| crystal | symmetry | system | functional | remark | result |
|---|---|---|---|---|---|
| clean Mo(110) surface | - | band of the umbrella of CH3 bonded to O (one mode per cell) at the reacting site before the step OMe* + H* → MeOH (earlier: MeOH dissociates at a bond to H), simulation cell of 1.1 nm² | rev-vdW-DF2 | such values missed their lab check in r2SCAN+rVV10 | vibrational frequency in the harmonic approximation 1401 cm^-1 |
| hafnium silicate | I4<sub>1</sub>/amd, tetragonal | silicon antisite on the hafnium site paired with a silicon antisite on the hafnium site, charge +2, C1 symmetry, local vibrational mode: the highest of 4 found about its light atoms, in a phonon gap | HSE06 at r2SCAN's lattice | its lab check passed, but had no case like this; further local modes may be missing | vibrational frequency in the harmonic approximation 760 cm^-1 |
| bixbyite In2O3 | Ia-3 | N on O's site next to N on O's site, charge +1, C2 symmetry, local vibrational mode: the only one, mainly a stretch of N-N | RPBE at r2SCAN's lattice | its lab check passed, but had no case like this | vibrational frequency in the harmonic approximation 986 cm^-1 |
| OH-terminated amorphous InGaZnO<sub>4</sub> (6.9 OH nm⁻²) | - | band of the rock of CH3 bonded to Si (mixed with the antisymmetric Si-C stretch of CH3 bonded to Si; the 2nd highest in wavenumber of 3 such; 2 modes per cell) at the reacting site after the step O-H* + SiMe3(NMe2) → O-SiMe3* + HNMe2, simulation cell of 1.2 nm² | r2SCAN+rVV10 | such values missed their lab check in r2SCAN+rVV10; one small patch, and a learned potential made the glass; the product may have lower forms | mean harmonic wavenumber weighted by IR intensity 752 cm^-1; ν̃_harm with H replaced by ²H 614 cm^-1 |
| hydroxylated (-111) face of monoclinic-phase HfO<sub>2</sub> with singly coordinated OH at 2.3 nm⁻² and bridging OH at 2.3 nm⁻² | - | gain peak (mostly the antisymmetric stretch of H bonded to Hf and Si; the higher in wavenumber of 2 such) in the infrared difference spectrum (after less before, reacting groups only, field normal to the surface, 20 cm-1 line width) of the step O-H* + SiH3(NSi2H6) → O-SiH3* + disilazane, simulation cell of 1.3 nm² | r2SCAN+rVV10 | such values missed their lab check in r2SCAN+rVV10; the product may have lower forms | vibrational frequency in the harmonic approximation 1676 cm^-1 |
| Si(001)-2×1 with adsorbed H on all spectator sites | - | band of the umbrella of GeH3 bonded to Ge (mixed with the umbrella of GeH3 bonded to Si; one mode per cell) at the reacting site after the step Ge2H6(g) → GeH3* + GeH3* (at the two atoms of one dimer (bare Si and bare Ge)), simulation cell of 2.4 nm² | PBEsol | the product may have lower forms | vibrational frequency in the harmonic approximation 724 cm^-1 |
| α-cristobalite SiO2(101) with 4.9 single silanols per nm² | - | band of the bend of OH bonded to Si (mixed with the motion of the slab's own bonds; Si-O stretch of OH bonded to Si; the lower in wavenumber of 2 such; 2 modes per cell) at the reacting site before the step O-HfCl3* + N2H4 → O-HfCl2(NHNH2)* + HCl (earlier: HfCl4 binds at O-H and loses Cl as HCl), 1.6 nm² cell | r2SCAN+rVV10 | such values missed their lab check in r2SCAN+rVV10; less sure, as it couples to atoms that were held | mean harmonic wavenumber weighted by IR intensity 863 cm^-1 |
| bare Rh(111) | - | band of the symmetric B-F stretch of F bonded to B (one mode per cell) at the reacting site before the step F* + BF2* → BF3 (earlier: BF3 dissociates at its bond to F), 1.0 nm² cell | r2SCAN+rVV10 | such values missed their lab check in r2SCAN+rVV10 | vibrational frequency in the harmonic approximation 1024 cm^-1 |
| rhombohedral LaAlO3 | R-3c | Mg on Al's site next to N on O's site, charge +4, C1 symmetry, local vibrational mode: the highest of 4 found about its light atoms, mainly a stretch of O-N | PBEsol at r2SCAN's lattice | its lab check passed, but had no case like this | vibrational frequency in the harmonic approximation 1154 cm^-1 |
| hydroxylated wurtzite ZnO(10-10), with 3.0 terminal OH, 3.0 bridging OH and 3.0 H2O per nm² | - | band of the Zn-O stretch of OH bonded to Zn (4 modes per cell), 1.3 nm² cell | r2SCAN+rVV10 | such values missed their lab check in r2SCAN+rVV10 | mean harmonic wavenumber weighted by IR intensity 482 cm^-1; ν̃_harm with H replaced by ²H 465 cm^-1 |
| wurtzite beryllium oxide | - | hydrogen in an interstitial position paired with a vacancy on the oxygen sublattice, charge +1, C3v symmetry, local vibrational mode: the highest of 2, 2-fold degenerate | PBEsol at r2SCAN's lattice | the H fills the vacancy; may lie within the host's longitudinal optical band | vibrational frequency in the harmonic approximation 1117 cm^-1 |
| zinc selenide | - | nitrogen-on-selenium substitution paired with an indium-on-zinc substitution, charge 0, C3v symmetry, local vibrational mode: the 2nd highest of 2, 2-fold degenerate | r2SCAN | - | vibrational frequency in the harmonic approximation 513 cm^-1; harmonic vibrational frequency (64-site supercell, single k-point) 516 cm^-1; harmonic vibrational frequency with the defect's ¹⁴N replaced by ¹⁵N 497 cm^-1 |
| β-Si<sub>3</sub>N<sub>4</sub>(0001) with 6.0 NH<sub>2</sub>/nm² and 6.0 NH/nm² | - | band of the C-C stretch of CH3 bonded to C (mixed with the rock of CH3 bonded to C; the higher in wavenumber of 2 such; 2 modes per cell) at the reacting site after the step N-H* + Hf(NEtMe)4 → N-Hf(NEtMe)3* + HNEtMe, simulation cell of 1.5 nm² | PBEsol | such values missed their lab check in r2SCAN+rVV10; the product may have lower forms | mean harmonic wavenumber weighted by IR intensity 1035 cm^-1 |
| adsorbate-free GaN(10-10) | - | band of the umbrella of CH3 bonded to N (mixed with the antisymmetric deformation of CH3 bonded to N; 7 modes per cell) at the reacting site after the step Hf(NMe2)4 → Hf(NMe2)3* + NMe2*, simulation cell of 1.0 nm² | PBEsol | the product may have lower forms | mean harmonic wavenumber weighted by IR intensity 1362 cm^-1 |
| θ-Al2O3 | C2/m | Ga on Al's site next to interstitial H, charge -1, C1 symmetry, local vibrational mode: the highest of 3, an asymmetric Al-H-Al stretch | PBEsol at r2SCAN's lattice | - | vibrational frequency in the harmonic approximation 1985 cm^-1 |
| otherwise H-covered Ge(001)-2×1 whose top layer is Si | - | loss peak (mostly the Si-H stretch of SiH2 bonded to two Ge; the higher in wavenumber of 2 such) in the infrared difference spectrum (after less before, reacting groups only, field normal to the surface, 20 cm-1 line width) of the step Cl* + H* → HCl(g) (with both atoms from the first of two neighbouring top atoms that aren't dimerised (SiH-Cl and SiH-H); each site atom also has an outer H), simulation cell of 2.6 nm² | r2SCAN+rVV10 | the product may have lower forms | vibrational frequency in the harmonic approximation 2224 cm^-1 |
| 4H-silicon carbide | P6<sub>3</sub>mc, hexagonal | vacancy on the carbon sublattice paired with an aluminum-on-silicon substitution, 4H polytype, charge -2, Cs symmetry, local vibrational mode: the 3rd highest of 3, mostly of atoms other than the defect's Al, in a phonon gap | r2SCAN | its lab check passed, but had no case like this | vibrational frequency in the harmonic approximation 662 cm^-1; ω<sub>harm</sub> (one ¹²C → ¹³C, 2.10 Å from defect Al) 649 cm^-1 |
| aluminum nitride | - | nitrogen self-interstitial paired with a nitrogen self-interstitial, charge 0, C1 symmetry, local vibrational mode: the 2nd highest of 3, mainly a stretch of N-N | HSE06 at r2SCAN's lattice | - | vibrational frequency in the harmonic approximation 1250 cm^-1 |
| clean W(110) surface | - | band of the antisymmetric C-H stretch of CH3 bonded to C (the higher in wavenumber of 2 such; 2 modes per cell) at the reacting site after the step Ru(dmbd)(CO)3 → Ru(dmbd)(CO)2* + CO* (dmbd = 2,3-dimethylbutadiene), simulation cell of 1.1 nm² | r2SCAN+rVV10 | such values missed their lab check in r2SCAN+rVV10; the product may have lower forms | mean harmonic wavenumber weighted by IR intensity 3127 cm^-1; anharmonic wavenumber ν̃_anh (Morse approximation) 3000 cm^-1; ν̃_harm with H replaced by ²H 2314 cm^-1 |
| 2H-molybdenum disulphide | - | oxygen-on-sulfur substitution paired with a fluorine-on-sulfur substitution, 2H polytype, at the measured lattice, charge -1, Cs symmetry, local vibrational mode: the 3rd highest of 4 | r2SCAN | may lie within the host's longitudinal optical band | vibrational frequency in the harmonic approximation 495 cm^-1 |
| clean Ir(111) surface | - | band of the antisymmetric C-H stretch of CH3 bonded to C (4 modes per cell) at the reacting site before the step ZnEt* → Zn* + Et* (earlier: ZnEt2 dissociates at its bond to Et), simulation cell of 1.0 nm² | r2SCAN+rVV10 | such values missed their lab check in r2SCAN+rVV10; noisy force constants | mean harmonic wavenumber weighted by IR intensity 3033 cm^-1; anharmonic wavenumber ν̃_anh (Morse approximation) 2901 cm^-1; ν̃_harm with H replaced by ²H 2243 cm^-1 |
| clean Ru(0001) surface | - | band of the up-and-down vibration of H bonded to three Ru (one mode per cell) at the reacting site after the step Me* → CH2* + H* (earlier: Me is adsorbed alone), simulation cell of 1.0 nm² | r2SCAN+rVV10 | such values missed their lab check in r2SCAN+rVV10; the product may have lower forms | vibrational frequency in the harmonic approximation 1199 cm^-1; ν̃_harm with H replaced by ²H 850 cm^-1 |
| monoclinic ZrO2 | P21/c | N on O's site next to Y on Zr's site, charge +4, at a 3-fold site of O, C1 symmetry, local vibrational mode: the highest of 3, mainly a stretch of O-N | HSE06 at r2SCAN's lattice | its lab check passed, but had no case like this; the structure may be metastable in r2SCAN | vibrational frequency in the harmonic approximation 1464 cm^-1 |
| clean Al(111) surface | - | band of the Hf-N stretch of N bonded to two C and Hf (mixed with the rock of CH3 bonded to N; 2 modes per cell) at the reacting site after the step Hf(NMe2)4 → Hf(NMe2)3* + NMe2*, simulation cell of 1.1 nm² | r2SCAN+rVV10 | such values missed their lab check in r2SCAN+rVV10; the product may have lower forms | mean harmonic wavenumber weighted by IR intensity 532 cm^-1; ν̃_harm with H replaced by ²H 467 cm^-1 |